{"compound": "Hf2 Mg1 O5", "space_group": "Cmcm", "system": "conduction-band electrons", "method": "r2SCAN+SOC", "thermoelectric power at 600 K and a carrier density of 1e+18 cm⁻³ [uV/K]": -638, "thermoelectric power at 600 K and a carrier density of 1e+19 cm⁻³ [uV/K]": -442, "thermoelectric power at 600 K and a carrier density of 1e+20 cm⁻³ [uV/K]": -259, "thermoelectric power at 600 K and a carrier density of 1e+21 cm⁻³ [uV/K]": -107}
{"compound": "Nb1 Ni1 Te5", "space_group": "Cmcm", "system": "conduction-band electrons", "method": "HSE06+SOC", "thermoelectric power at 600 K and a carrier density of 1e+18 cm⁻³ [uV/K]": 1, "thermoelectric power at 600 K and a carrier density of 1e+19 cm⁻³ [uV/K]": 1, "thermoelectric power at 600 K and a carrier density of 1e+20 cm⁻³ [uV/K]": 2, "thermoelectric power at 600 K and a carrier density of 1e+21 cm⁻³ [uV/K]": 2}
{"compound": "CuAu-ordered CuAlSe2", "system": "conduction-band electrons", "method": "HSE06+SOC", "thermoelectric power at 600 K and a carrier density of 1e+18 cm⁻³ [uV/K]": -394, "thermoelectric power at 600 K and a carrier density of 1e+19 cm⁻³ [uV/K]": -206, "thermoelectric power at 600 K and a carrier density of 1e+20 cm⁻³ [uV/K]": -74}
{"compound": "CuPO3", "space_group": "R-3", "system": "holes", "method": "HSE06+SOC", "remark": "The holes are so heavy that they may hop rather than move in bands, which the calculation assumes", "thermoelectric power at 600 K and a carrier density of 1e+18 cm⁻³ [uV/K]": 849, "thermoelectric power at 600 K and a carrier density of 1e+19 cm⁻³ [uV/K]": 651, "thermoelectric power at 600 K and a carrier density of 1e+20 cm⁻³ [uV/K]": 452, "thermoelectric power at 600 K and a carrier density of 1e+21 cm⁻³ [uV/K]": 249}